Computed values

The (10-10) surface of Zr2CN (#166) (t_film = 4.7 Å) was studied in DFT (PBE) (remark: doubtful: it includes the strain energy of another functional's geometry), where its E_surf equals 3.12 J m-2. The (0 1 0) surface of InAlN2 (#33) (t_film = 10.0 Å) was studied in PET-MAD-S 1.6 (machine-learned potential), where its E_surf equals 1.89 J m-2. The (0 0 1) surface of ZrSi2-type HfSi2 (t_film = 7.3 Å) was studied in MACE-MPA-0 (machine-learned potential), where its E_surf equals 1.85 J m-2. Within PET-OMAD-S (machine-learned potential), the (001) surface of orthorhombic PtSi (Pnma) (5.9 Å film) is found to have an E_surf of 1.62 J m-2. Within DFT (PBEsol), the (11-20) surface of MgCdZn2S4 (#156) (t_film = 5.9 Å) is found to have an E_surf of 0.50 J m-2. The (0 1 0) surface of Ru2PSb (#31) (t_film = 6.5 Å) was studied in DFT (PBE), where its E_surf equals 1.35 J m-2. The (11-20) surface of CaAl2Ge2 (P-3m1) (4.2 Å film) was studied in revPBE+D3(BJ) (remark: doubtful: it includes the strain energy of another functional's geometry), where its E_surf equals 1.11 J m-2. Within PET-OMat-S (machine-learned potential), the (100) surface of TiTaAl4 (P2/m) (6.0 Å film) is found to have an E_surf of 1.68 J m-2.